First-principles data

FeOBr (No. 156) / r2SCAN+U+rVV10 / energy lowering from the trial's own spin structure to the most stable one found, whether collinear or non-collinear 10.2 meV per magnetic atom / noncollinear stabilization energy with the crystal structure held fixed 12.6 meV per magnetic atom / angle between the nearest non-collinear spins 120 deg / energy gain of noncollinear order over the lowest collinear state 9.1 meV per magnetic atom / stabilisation energy of non-coplanar magnetic order with respect to the lowest-energy planar or collinear order 0.0 meV per magnetic atom / energy of the FM state above the lowest magnetic order (collinear or noncollinear) 98 meV per magnetic atom
Sc2MoN (No. 123) / r2SCAN / formation energy from the elements -1.07 eV per atom
MnPo2 (No. 164) / r2SCAN+rVV10 / volume per atom 29.1 Å^3/atom
ordered Ge0.5Si0.5O2 (No. 82) / derived from AFQMC on cohesion (with the RPA's size correction) / electron correlation contribution to the cohesive energy 1.93 eV per atom
CrV2O6 (P21) / r2SCAN+U / rigidity modulus 82 GPa / elastic modulus (E) 212 GPa
Mg2TiVN4 (No. 166) / r2SCAN / formation energy from the elements -1.36 eV per atom
Cu3NiO5 (C2/c) / HSE06 / formation energy from the elements -0.64 eV per atom
AlGeSiTe (P-3m1) / DD-r2SCANH with spin-orbit coupling / lowest direct band-to-band transition energy minus band gap in DD-r2SCANH 0.24 eV